Calculated properties

Formula	Space group	Case	Theory	Remark	Result
Pb2HfSnO6	Pmm2	+1% biaxial strain in the (010) plane	r2SCAN	-	a 4.157 Å; unit-cell parameter b 5.749 Å; cell parameter along the c axis 5.928 Å; density ρ 9.467 g/cc; average nearest-neighbour interatomic distance 2.112 Å; shortest Hf nearest-neighbour distance 2.018 Å
rhombohedral PtCdF6	R-3m	-	SevenNet-0 (machine-learned potential)	without LO-TO splitting	highest-frequency Γ mode without LO–TO splitting 579 cm^-1
SnSiO4	Pmn21	on the lattice of GeSiO4	PBE	-	harmonic mean of the directional hole effective masses 1.691 mₑ
rocksalt SnTe	-	(0001) in-plane biaxial strain of +2.25%, no out-of-plane cell relaxation	PET-OMat-S (machine-learned potential)	-	lowest optical phonon frequency at Γ (imaginary shown as negative) 37.84 cm^-1
monoclinic MnCdS2	Cm	-	AM05	-	E_form -0.5 eV/atom
InSb3Se2Te4	R3m	-	SevenNet-0+D3(BJ) (machine-learned potential)	-	volume 29 Å^3/atom
orthorhombic In7NP6	Imm2	-	PBEsol	-	a 4.063 Å; unit-cell parameter b 28.61 Å; cell parameter along the c axis 5.716 Å; density ρ 5.017 g/cc; average nearest-neighbour interatomic distance 2.435 Å; shortest In nearest-neighbour distance 2.189 Å
tetragonal NbGaO4	P-4m2	-	B3LYP	-	calculated band gap E_g 3.9 eV
rhombohedral Co3MnLi4O8	R-3m	-	HSE06	-	net magnetic moment μ 0.1 μ_B/atom
K2OsCl5Br	I4mm	-	PBE	-	net magnetic moment μ 0.2 μ_B/atom
orthorhombic TaScO4	Cmmm	constrained to the YTaO4 lattice	PBEsol	-	lowest optical phonon frequency at Γ (imaginary shown as negative) -136.1 cm^-1
HfZr3O8	I-42m	-2% uniaxial strain along [110]	PBEsol	-	calculated band gap E_g 4.1 eV